| Formula | Space group | System | Functional | Remark | Phonon-limited resistivity at 300 K [μΩ cm] |
|---|---|---|---|---|---|
| La2NCl | R-3m, no. 166 | fixed La2CCl cell | DFT (r2SCAN) | doubtful | 81.9 |
| LaNiGe2Si | I4mm, no. 107 | - | DFT (r2SCAN) | - | 13.6 |